Calculated properties

MgO9Zr4 (space group C2/m) / r²SCAN with HSE06's edges / ΦBn (Ru(0001) contact, r2SCAN with HSE06 band edges) 1.86 eV / r2SCAN hole SBH in contact with Ru(0001) using band edges from HSE06 3.45 eV